Simulation summary

| Formula | Symmetry | Case | Method | Remark | Result | experiment |
|---|---|---|---|---|---|---|
| VSe | P63/mmc | - | BLYP | not the ground state | DOS within ~0.2 eV of E$_{F}$ 0.636 states/eV per atom; average electron speed at the Fermi level 2.072 10⁵ m/s; spin polarisation in the vicinity of the Fermi level 50.16 %; largest single-site spin moment (m$_{max}$) 2.749 μB | - |
| Pd$_{4}$Se | P-42$_{1}$c, tetragonal | -3% biaxial strain in the (001) plane | r2SCAN | - | lowest zone-center optical phonon frequency (negative if imaginary) 67.00 cm-1 | - |
| InGa2Al3As4Sb2 | Cm | +3% uniaxial strain along [100] | r2SCAN | - | distance from antimony to the furthest atom in its first coordination sphere 2.801 angstrom; mean lateral strain ε$_{lat}$ -0.737 % | - |
| CaCd$_{2}$ZnS$_{4}$ | R3m, rhombohedral | - | HISS | - | calculated E$_{g}$ (direct) 2.919 eV; hole conductivity effective mass (directional harmonic mean) 0.656 m0 | - |
| InAl2GaBAs5 | Cm | - | r2SCAN | - | E$_{form}$ -0.3 eV per atom | - |
| BaNiAs | P-6m2, hexagonal | - | PBEsol | - | single-crystal elastic constant C13 37.48 GPa; single-crystal elastic constant C33 108.3 GPa; single-crystal elastic constant C44 29.87 GPa; isotropic Poisson ratio (VRH) 0.310; longitudinal wave velocity of the polycrystalline aggregate 4.098 km s⁻¹; polycrystalline transverse sound velocity 2.149 km s⁻¹ | - |
| K$_{2}$IBr$_{3}$ | C2/m, monoclinic | - | HSE06 | - | calculated band gap 3.0 eV | - |
| MgGeN$_{2}$ | P6$_{3}$/mmc, hexagonal | - | PET-OMat-S (machine-learned potential) | - | volume per atom 14 Å^3/atom | - |
| BaAg$_{2}$Te$_{2}$ | P-3m1, trigonal | - | PBEsol | - | volume per atom 30 Å^3/atom | - |
| NaLi$_{2}$Se$_{9}$ | Imm2, orthorhombic | - | HSEsol | - | calculated band gap 0.0 eV | - |
| Pt$_{2}$B$_{3}$ | P6$_{3}$/mmc, hexagonal | - | r2SCAN | - | E$_{form}$ 0.1 eV per atom | - |
| hexagonal La2O3 | P-3m1 | +0.8% biaxial strain in the (10-10) plane | DD-r2SCANH | - | calculated band gap 6.0 eV | unstrained La2O3 (P-3m1): band gap = 6.0 eV (indirect, approximate) |
| AgTl$_{4}$AlSe$_{8}$ | P-42m, tetragonal | on the lattice of AgIn4AlSe8 | r2SCAN | - | lowest zone-center optical phonon frequency (negative if imaginary) 22.39 cm-1 | - |
| Sr$_{2}$AuCu | Amm2, orthorhombic | - | PET-MAD-S 1.6 (machine-learned potential) | without LO-TO splitting | maximum zone-center phonon frequency (no LO-TO splitting) 134 cm-1 | - |
| TaNbPd2 | P4/mmm | - | AM05 | - | E$_{form}$ -0.3 eV per atom | - |
| Cu3TaS2Te2 | Cmm2 | - | HSE06 | - | calculated E$_{g}$ (direct) 2.474 eV | - |